DFT results

RbNa2GaO3 (space group Cmcm) was studied in DFT (r2SCAN), where its electron density of states mass equals 0.37 m_e, its effective density of conduction states at 300 K equals 5.6e+18 per cm³, its distance to the next conduction band equals 3.03 eV, its hole mass equals 6.0 m_e, its hole density of states mass equals 5.7 m_e and its effective density of valence states at 300 K equals 3.4e+20 per cm³.